According to r2SCAN meta-GGA, monoclinic Sm2(CN2)3 (C2/m) has a formation energy of -0.9 eV per atom.